DFT results

We ran DFT (PBEsol) on the (11-20) surface plane of SrCuP (P-6m2, hexagonal) (6.1 Å film) and found that its CBM depth below vacuum is 3.25 eV.